Within r2SCAN+rVV10, ZnIn4As4S (R3m) is found to have a ΔHf of -0.43 eV/atom.

Within N12, LaTi2Zn (P4mm) is found to have a ΔHf of 0.05 eV/atom.

ordered Hg0.25Zn0.75S0.5Se0.5 (Pmm2) was studied in BEEF-vdW, where its ΔHf equals -0.59 eV/atom.

NbIr3 (P63/mmc) was studied in r2SCAN, where its ΔHf equals -0.68 eV/atom.